DFT results

When Ga3Al2InSb3As3 (P1, #1) is calculated with DFT-LDA (remark: doubtful: it includes the strain energy of another functional's geometry), the energy of mixing from GaInSbAs and GaAlSbAs in the Pmm2 structure is 0.876 meV/atom.